DFT results

Mo5 Nb1 W4 (P4/mmm) by r2SCAN meta-GGA → volume 15.9 Å³ per atom
quaternary Heusler TaFeCoAl by r2SCAN meta-GGA → electrons per atom (filled shells, Al 3p) 2.6, band centre from the Fermi level (filled shells, Al 3p) -3.76 eV
InAl2CrSe6 (C2/c) by r2SCAN meta-GGA → energy of formation -0.83 eV per atom
Ga1 Pt3 (P4/mbm) by r2SCAN meta-GGA → elastic constant (C11) 338 GPa, elastic constant (C12) 159 GPa, elastic constant (C13) 198 GPa, elastic constant (C33) 324 GPa, elastic constant (C44) 81.3 GPa, elastic constant (C66) 49.1 GPa
Co2 Ni7 (P-31m) by r2SCAN meta-GGA → states at the Fermi level 0.97 per eV per atom
O9 Os3 Rb1 (P6/mmm) by r2SCAN meta-GGA → volume 13.2 Å³ per atom
Mg6MnCrO8 (P4/mmm) by r2SCAN+U → reflectance (450 nm) 8 %, reflectance (550 nm) 7 %, reflectance (633 nm) 5 %, reflectance (650 nm) 5 %
Al6 Ga1 Zn2 (C2/m) by r2SCAN meta-GGA → absorption of a small sphere in water (400 to 700 nm) 2.5 μm²/μm³, absorption of a small sphere in water (700 to 1350 nm) 0.76 μm²/μm³
K2 Ni1 O6 Pd2 (C2/m) by r2SCAN+U → elastic constant (C44) 29.8 GPa, elastic constant (C55) 34.3 GPa, elastic constant (C66) 70.3 GPa, elastic constant (C15) -14.5 GPa, elastic constant (C25) 15.4 GPa, elastic constant (C35) 0.1 GPa
BaSrZn2O2Te2 (P3m1) by r2SCAN meta-GGA → mean Bader basin volume (Ba) 27.1 Å³, mean Bader basin volume (Sr) 19.6 Å³, mean Bader basin volume (Zn) 15.2 Å³, mean Bader basin volume (O) 18.7 Å³, mean Bader basin volume (Te) 41.4 Å³
Dy1 Pa1 Se4 (C2/m) by HSE06 hybrid DFT (remark: 4f levels left out) → calculated least direct gap 1.97 eV, calculated band gap with spin-orbit coupling 1.65 eV, calculated least direct gap with spin-orbit coupling 1.79 eV
MnRh4Sn2 (R-3m) by r2SCAN meta-GGA → net moment 0.00 μB per atom